Simulation summary

| compound | symmetry | system | functional | remark | result |
|---|---|---|---|---|---|
| β-Ga2O3 | C2/m | Pt on Ga's site, on the Ga site with 6 O neighbours at a mean 2.00 Å, net spin 1 μB at charge 0 and 0 μB at charge -1 | DD-r2SCAN | a lower electronic state was found; the host also self-traps holes; such values missed their lab check | vertical photoluminescence energy for hole capture at charge -1 3.25 eV |
| monoclinic hafnia | - | point defect As_O, O site, CN = 3 (Hf), d_avg = 2.08 Å, M = 0 μB (q = +5), 1 μB (q = +4), metastable at q = +4 | r²SCAN | it has rearranged away from the named sites; one charge is never the lowest (negative U); such energies were too low in their lab check | vertical emission energy for radiative electron capture at charge state +5 1.60 eV |
| IGZO (InGaZnO4) | #10 | point defect F_i, cation-ordered structure, total magnetic moment 1 μB for q = 0 and 0 μB for q = -1 | HSE | such energies were too low in their lab check | vertical emission energy for radiative electron capture at charge state 0 0.21 eV; vertical optical transition energy for hole ionization at q = 0 2.81 eV |
| silicon (Si) | - | H_i-Ge_Si pair, N↑ − N↓ equivalent to 0 μB at q = +1 and 1 μB at q = 0 | r²SCAN | one charge is never the lowest (negative U); such energies were too low in their lab check | vertical emission energy for radiative electron capture at charge state +1 0.11 eV; optical ionization energy (vertical) for electron detrapping from charge 0 0.17 eV; vertical photoluminescence energy for hole capture at charge 0 0.61 eV; vertical optical transition energy for hole ionization at q = +1 0.66 eV |
| 4H-silicon carbide | - | V_C-As_Si pair, at the h site of Si and the k site of C, spin moment 1 μB in charge state 0 and 0 μB in charge state -1 | HISS | such values missed their lab check | vertical emission energy for radiative electron capture at charge state 0 0.26 eV; optical ionization energy (vertical) for electron detrapping from charge -1 1.50 eV; vertical photoluminescence energy for hole capture at charge -1 2.18 eV; vertical optical transition energy for hole ionization at q = 0 3.42 eV |
| aluminum nitride (AlN) | - | V_Al-Y_Al pair, N↑ − N↓ equivalent to 3 μB at q = 0 and 2 μB at q = -1 | HISS | the spin is unsure; such values missed their lab check | vertical emission energy for radiative electron capture at charge state 0 3.68 eV; optical ionization energy (vertical) for electron detrapping from charge -1 5.11 eV; vertical photoluminescence energy for hole capture at charge -1 1.51 eV; vertical optical transition energy for hole ionization at q = 0 2.93 eV |
| β-silicon nitride | - | point defect C_i, total spin moment of 1 μB in the +1 charge state and 2 μB in the 0 charge state, with a metastable structure in the 0 charge state | DD-r2SCAN | a lower electronic state was found; such values missed their lab check | vertical emission energy for radiative electron capture at charge state +1 0.51 eV; optical ionization energy (vertical) for electron detrapping from charge 0 4.93 eV; vertical photoluminescence energy for hole capture at charge 0 2.02 eV; vertical optical transition energy for hole ionization at q = +1 6.44 eV |
| α-quartz silicon dioxide | - | point defect B_Si, total spin moment of 2 μB in the +1 charge state and 1 μB in the 0 charge state, with a metastable structure in the +1 charge state | DD-r2SCAN | the same atoms are lower as another defect; such values missed their lab check | vertical emission energy for radiative electron capture at charge state +1 6.91 eV; optical ionization energy (vertical) for electron detrapping from charge 0 10.52 eV; vertical photoluminescence energy for hole capture at charge 0 0.06 eV; vertical optical transition energy for hole ionization at q = +1 3.67 eV |